r2SCAN meta-GGA predicts that La8Ag2Al in C2/m has a real relative permittivity (n² − k²) at 633 nm of -12 and an Im(ε) at 633 nm of 22. r2SCAN meta-GGA predicts that Ru$_3$Y$_3$Ce in No. 160 has a real relative permittivity (n² − k²) at 633 nm of 4.4 and an Im(ε) at 633 nm of 24.